Calculated properties

Formula	Symmetry	System	Method	Remark	Result
a-HfO₂ (6.7 F/nm²)	-	C atom (bonded to 3 H and In; C-In 2.14 Å) of intact adsorbed InMe3, θ = 0.84 nm⁻²	r2SCAN ΔSCF on r2SCAN+rVV10 geometries	not checked against measurements; one small patch, and a learned potential made the glass; the surface is metastable, as it has a lower form	chemical shift ΔEb of the C 1s core level relative to C with 3 H and one In as bonded neighbours in an isolated In(CH3)3 molecule -0.48 eV; ground-state (initial-state) contribution to the C 1s binding-energy shift relative to C bonded to 3 H and In in gaseous InMe3 0.59 eV; final-state effect in the C 1s core-level binding energy shift with respect to C coordinated to 3 H and In in gas-phase TMIn -1.07 eV
bare Ti(0001)	-	ordered monolayer of the phosphonic acid C18H39O3P (R-PO(OH)2 → RPO3H* + ½ H2, R = octadecyl), 3.85 molecules per nm², 2 per cell	optB88-vdW on rev-vdW-DF2 geometries	not checked against measurements; r2SCAN+rVV10's magnetism here may be an artefact; noisy by about 0.05 eV	bare-substrate work function 4.58 eV
amorphous Ga-Zn-O with Ga:Zn = 1:5	-	O atom (bonded to 4 Zn; 2.57 Å from the defect) at an O vacancy holding two H (charge +2; as one H on metal and a hydroxyl; the missing O was bonded to 4 Zn; nearest metals Zn at 1.9 Å, Zn at 1.9 Å, Zn at 2.3 Å, Zn at 2.9 Å and Zn at 3.1 Å)	r2SCAN	such values missed their lab check; a learned potential made the glass	¹⁷O quadrupole coupling C_Q (eQV_zz/h) 2.86 MHz; EFG tensor asymmetry 0.78
ordered Hf₀.₅Zr₀.₅O₂	No. 7	Zn at the Hf position, total spin moment of 0 μB in the 0 charge state and 1 μB in the -1 charge state	r2SCAN	one charge is never the lowest (negative U)	mass-weighted displacement ΔQ between charge states 0 and -1 6.18 amu^½ Å; max. atomic displacement, 0/-1 1.01 Å
cubic GaP	No. 216	Zn_Ga at the Ga core of the Lomer edge dislocation, Burgers vector 1/2⟨110⟩, line along ⟨110⟩, glide plane (001), core structure: 5/7 ring, one defect per 15.4 Å of line	HSE06 on r2SCAN geometries	not checked against measurements; the crystal between the cell's cores is strongly sheared	lowest-formation-energy charge state in the dislocation core, EF at midgap -1 e; most stable charge state in the bulk with the Fermi level at mid-gap -1 e
uncovered W(100) substrate	-	one impact of a neutral 25 eV He atom, normal impact, in-plane distance from the aim point 0.90 Å for outermost-layer W and 1.31 Å for W at depth 1.5 Å, sample at 0 K, depths referenced to the topmost host atom, negative outward	r2SCAN molecular dynamics	one trajectory, not a mean	instantaneous separation r between the projectile and its nearest neighbour at 0.4 fs 3.49 Å; instantaneous separation r between the projectile and its nearest neighbour at 2.2 fs 2.87 Å; instantaneous separation r between the projectile and its nearest neighbour at 4.1 fs 2.26 Å; instantaneous separation r between the projectile and its nearest neighbour at 6 fs 1.68 Å; instantaneous separation r between the projectile and its nearest neighbour at 8.1 fs 1.21 Å; instantaneous separation r between the projectile and its nearest neighbour at 10.5 fs 1.35 Å
amorphous In-Ga-Zn-O (In:Ga:Zn = 1:2:1)	-	Ga atom (bonded to 4 O; 2.30 Å from the defect) at interstitial H (charge +1; as a hydroxyl; nearest metals Ga at 2.3 Å, Ga at 2.6 Å, In at 2.7 Å, Ga at 2.8 Å and In at 3.0 Å)	HSE06 on r2SCAN geometries	such values missed their lab check; a learned potential made the glass	⁷¹Ga quadrupole coupling constant (C_Q) -23.9 MHz
Mo(PhMe)2 adsorbed on Mo(110) precovered with 1.1 PhMe per nm²	-	simulation cell of 1.75 nm² in the surface plane	rev-vdW-DF2	-	Bader net charge Q_ads -0.76 e; work function change upon adsorption, ΔΦ -0.53 eV; maximum harmonic vibrational wavenumber of the adsorbate 3091 cm^-1
bond-breaking step SiH₄* → SiH₃* + H* on silicon-precovered ruthenium (10-15), 5.9 Si nm⁻²	-	simulation cell of 1.35 nm² in the surface plane	optB88-vdW//rev-vdW-DF2	the same calculation in rev-vdW-DF2 missed its lab check on clean surfaces' barriers; no saddle was found on the path	proposed-path E_max relative to infinitely separated product adsorbates 0.98 eV; E_max(proposed path) − E(gas-phase reactant) -1.74 eV
amorphous Ga-Zn oxide (Ga:Zn = 1:2)	-	Zn atom (with a share of the trapped electrons; neighbours O at 2.03, 2.16 and 2.42 Å; nearest metal Zn at 2.44 Å; 2.08 Å from the defect) at an O vacancy holding one H (charge -1; as H on metal; the missing O was bonded to 1 Ga and 3 Zn; nearest metals Ga at 1.8 Å, Zn at 2.1 Å, Zn at 2.2 Å, Zn at 2.8 Å and Zn at 3.2 Å)	r2SCAN	such values missed their lab check; a learned potential made the glass; metals trap two of the electrons, and in HSE06 such forms are almost never as stable as charge +1; the sign means little, as η is near 1	C_Q (e²qQ/h) of ⁶⁷Zn 34.1 MHz; EFG tensor asymmetry 0.97
hexagonal La₂O₃	-	pair made of Hf at the La position and H in an interstitial position, charge +2, C1 symmetry, atom: the defect's H, with 1 O, 1 Hf and 2 La as neighbours	r2SCAN	-	H···A distance (A = nearest acceptor faced by O–H, here O) 1.68 Å; O···O distance to the nearest acceptor that the O–H bond points toward 2.65 Å; O-H···O angle to the nearest acceptor that the O-H bond points toward 168 deg
amorphous In-Ga-Zn-O (In:Ga:Zn = 2:3:1)	-	In atom (neighbours O at 2.09, 2.16, 2.18, 2.18, 2.19 and 2.48 Å; nearest metal Ga at 3.12 Å), pristine structure from quench run 7	r2SCAN	not checked against measurements; a learned potential made the glass	initial-state ΔBE(In 1s) vs. the In mean in the defect-free film 0.10 eV
amorphous In-Ga-Zn-O (In:Ga:Zn = 4:1:1)	-	O atom (neighbours In at 2.12 Å (which has 6 O), In at 2.14 Å (5 O), In at 2.17 Å (6 O), In at 2.29 Å (6 O)), quenched sample no. 5, free of defects, convolved with a 1 eV broadening function, energies calibrated on the observed peak of ZnO	r2SCAN with half a core hole	not checked against measurements; a learned potential made the glass	O K-edge σ_abs at peak 1 of 3 1.08 Mb; maximum cross-section σ_max of O K-edge absorption peak 2 of 3 0.96 Mb; oxygen K-edge X-ray absorption cross section at peak 3 of 3 1.18 Mb
gaseous Sn(O2CH)2	-	name: bis(formato)tin	G0W0@ωB97X-D3(BJ)//ωB97X-D3(BJ)	not checked against measurements	negative of the energy of occupied level 2 relative to vacuum, counted from the highest, degenerate levels grouped 11.7 eV; negative of the energy of occupied level 3 relative to vacuum, counted from the highest, degenerate levels grouped 11.9 eV; negative of the energy of occupied level 4 relative to vacuum, counted from the highest, degenerate levels grouped 12.3 eV; negative of the energy of occupied level 5 relative to vacuum, counted from the highest, degenerate levels grouped 15.2 eV; negative of the energy of occupied level 6 relative to vacuum, counted from the highest, degenerate levels grouped 15.4 eV; negative of the energy of occupied level 7 relative to vacuum, counted from the highest, degenerate levels grouped 15.9 eV
interstitial H in amorphous In-Ga-Sn-O with an In:Ga:Sn atomic ratio of 4:1:1	-	N = 155 atoms, sample 3	HISS	a learned potential made the glass; the activation energy is too high, to judge by measurements on In-Ga-Zn oxides	effective long-range hopping barrier with the deepest site as energy zero, charge +1 1.41 eV
dimerized Ge(100) (2×1) with a monolayer of H, one on each dimer atom	-	F atom (in ClFH; bonded to Cl) of reacted ClF3 (split into ClF (on H) and 2 × F (on Ge)), θ = 0.78 nm⁻²	HSE06 ΔSCF on r2SCAN+rVV10 geometries	other products may be lower; less sure, as electrons probably drifted into a level that the hole pulls down	F 1s core ionization energy (relative to the vacuum level of the surface with no adsorbate, calibrated using one experimental peak) 686.76 eV
Al₂SiO₅ (amorphous)	-	reaction Al-O + H2 → Al-H + H-O of one molecule with one Al-O bond, attack at the Al of one AlO4 unit, 1.76 Å bond taken as typical, leaving O shared by 3 Al at 114° and 128° to this bond	r2SCAN+rVV10	a learned potential made the glass; rough, as the saddle's unstable mode wasn't resolved; the attacked bond doesn't fully break; a higher saddle may lie on the way	ΔZPE‡ relative to the separated gas molecule and glass host 0.17 eV
trigonal W₂C	No. 162	K diffusion by exchange with a vacancy, occupying the W lattice site, associated with a missing W atom	RPBE on r2SCAN geometries	the same calculation in r2SCAN missed its lab check	activation energy of diffusion at a fixed vacancy concentration 2.65 eV
splitting of the silicon–hydrogen bond of Si(SiH₃)₃–H (a cluster mimicking silicon) by HF dissolved in water	-	microsolvated by 2 extra waters, 1 mol/L etchant, associative route	LC-ωPBE-D3(BJ)/SMD//B3LYP-D4	this method missed its lab check; the change with temperature is unreliable	log10 k (Eyring, per bond, k in s⁻¹, 80 °C, 1 M etchant) -9.4
product complex for the gas-phase ligand-exchange reaction Ta(CH₃)₂F₃ + Al(CH₃)₃ → Ta(CH₃)₃F₂ + Al(CH₃)₂F	-	calculated as a singlet	ωB97X-D3(BJ)	-	distance between the Ta and F atoms whose bond is broken in the reaction 2.27 Å; Ta-F Mayer bond order (bond broken by the reaction) 0.28; distance between the Al and C atoms whose bond is broken in the reaction 3.69 Å; Al-C Mayer bond order (bond broken by the reaction) 0.00; Ta-C internuclear distance for the bond formed in going from reactants to products 2.14 Å; MBO of the Ta–C bond that forms in the reaction 1.12
tetragonal Al₃Ta	No. 139	D0₂₂, uniaxial tension along [111], other stresses relaxed	r2SCAN	past the first instability in r2SCAN	ΔV/V0 at 15% tensile strain 9.8 %; ΔV/V0 at 17.5% tensile strain 11.2 %; ΔV/V0 at 20% tensile strain 12.6 %; ΔV/V0 at 22.5% tensile strain 14.2 %; ΔV/V0 at 25% tensile strain 15.7 %; ΔV/V0 at 27.5% tensile strain 17.1 %
amorphous In-Ga-Zn-O (In:Ga:Zn = 5:1:6)	-	Zn atom (bonded to 4 O; 3.76 Å from the defect) at interstitial H (charge -1; as H on metal; nearest metals Zn at 1.7 Å, In at 1.9 Å, Zn at 2.2 Å, Zn at 3.3 Å and Zn at 3.3 Å)	r2SCAN	such values missed their lab check; a learned potential made the glass; usually not the lowest form at this charge	C_Q (e²qQ/h) of ⁶⁷Zn 14.5 MHz; EFG tensor asymmetry 0.65
CuBe	Pm-3m	in shear on (112) along [-1-11], other stresses relaxed	r2SCAN	-	normal strain εn across the shear plane at γ = 17.5% 4.5 %; normal strain εn across the shear plane at γ = 21% 5.3 %
SiHCl₃(ads) → SiCl₃(ads) + H(ads) on Si-terminated PtSi(011), axes b < a < c, at an Pt precoverage of 17.7 nm⁻²	-	simulation cell of 1.58 nm² in the surface plane	optB88-vdW//rev-vdW-DF2	the same calculation in rev-vdW-DF2 missed its lab check on clean surfaces' barriers; an adsorbed state may be short-lived; it may split as it lands; the saddle is mainly another motion than the bond's breaking	transition-state energy relative to the adsorbed reactant 0.04 eV
clean Cu(110) + 5.6 N/nm²	-	recoil ejection of N from the surface, 5.747 eV N recoil perpendicular to and away from the surface, outermost site, 4 N–Cu surface bonds, cell area 0.72 nm², 0 K, one run	r2SCAN molecular dynamics	-	upward displacement of the N atom at 6.21 fs 0.54 Å; upward displacement of the N atom at 13.36 fs 1.07 Å; upward displacement of the N atom at 21 fs 1.50 Å; upward displacement of the N atom at 34.05 fs 2.03 Å; upward displacement of the N atom at 50.71 fs 2.51 Å; upward displacement of the N atom at 73.17 fs 3.00 Å
amorphous In-Zn-O with In:Zn = 2:1	-	In atom (bonded to 5 O; to 6 O without the defect; 3.23 Å from the defect) at interstitial H (charge -1; as H on metal; nearest metals In at 1.8 Å, In at 1.9 Å, Zn at 2.9 Å, In at 3.0 Å and In at 3.2 Å)	r2SCAN	such values missed their lab check, which had only other elements; a learned potential made the glass; usually not the lowest form at this charge	¹¹⁵In NQCC (C_Q) -261 MHz; EFG tensor asymmetry 0.18
HfO₂/SiO₂/Si(001)	-	O vacancy (charge 0; 1.6 Å into the amorphous HfO2 from the SiO2/HfO2 interface nearest the channel's upper face; nearest its centre are O at 1.4 Å, O at 1.6 Å and Hf at 2.0 Å) in a stack	PBEsol on HSE06 geometries	atoms' shifts narrowly missed their lab check; one small model of the interface; atoms move off their sites; the defect has rebonded away from its first site	defect-induced initial-state Hf 4f core-level shift for one atom 3.3 Å from the defect center -0.22 eV; defect-induced initial-state Hf 4f core-level shift for one atom 3.4 Å from the defect center -0.24 eV; defect-induced O 1s BE shift without final-state effects (mean of 2 atoms 3.4 Å from the defect center) -0.30 eV; defect-induced initial-state O 1s core-level shift for one atom 3.5 Å from the defect center -0.03 eV
a single W adatom on one layer of pseudomorphic Ir on Rh(111)	-	-	r2SCAN+rVV10	not checked against measurements; the program warned about an electronic state; the slab's magnetism may be an artefact; the added element's arrangement is assumed	surface migration energy by the hopping mechanism, easiest direction 0.596 eV
amorphous Ga-Zn-O with Ga:Zn = 1:1	-	O atom (neighbours Ga at 1.99 Å (which has 5 O), Zn at 2.00 Å (6 O), Zn at 2.04 Å (4 O), Ga at 2.05 Å (5 O)), pristine structure from quench run 4	LAK ΔSCF on r2SCAN geometries	not checked against measurements; a learned potential made the glass	O 1s core-level binding energy shift relative to the O average in the defect-free film -1.07 eV
V_Ga near the interface of pseudomorphic Al₀.₂₅Ga₀.₇₅N on GaN(0001)	-	1.6 Å deep in GaN from interface 2, the N-polar (000-1) face of GaN in contact with Al₀.₂₅Ga₀.₇₅N, 4-fold N coordinated	HSE06	one site in one model; this method missed its lab check	defect level above the GaN VBM for a change of charge from 0 to -1 with atoms frozen in the initial-state geometry 1.91 eV; energy gained by relaxing the defect in charge state -1 from the geometry of charge state 0 0.58 eV; defect level above the GaN VBM for a change of charge from -1 to 0 with atoms frozen in the initial-state geometry 0.86 eV; energy gained by relaxing the defect in charge state 0 from the geometry of charge state -1 0.47 eV; mass-weighted displacement ΔQ between charge states 0 and -1 1.7 amu^½ Å
theta-Al₂O₃	-	Mg at the Al position, charge +1, spin 1, on the Al site with 6 O at a mean 1.93 Å, about Cs symmetry, nucleus: O with 2 Al at 1.83 to 1.97 Å and 1 Mg at 2.11 Å, with the most spin, mean of 2 alike	HSE06	-	spin-up minus spin-down p occupation in the atom's PAW sphere 0.648 electrons
tetragonal ordered AlSb₀.₅As₀.₅	No. 115	H at the Sb position, alloy with ordered site occupancies	DD-RSH-CAM	a charge may not be stable; spin-orbit coupling matters here, and is left out	(2+/0) transition level above the valence band 0.27 eV; (2+/0) transition level below the conduction band 1.15 eV